Simulation summary

[r2SCAN] MgZn4O5 in I4/mmm, +1.5% biaxial strain in the (100) plane: mean lattice thermal conductivity at 300 K = 8.508 W/(m K), lattice thermal conductivity across the c axis at 300 K = 9.211 W/(m K), mean lattice thermal conductivity at 300 K with a single isotope of each element = 8.598 W/(m K)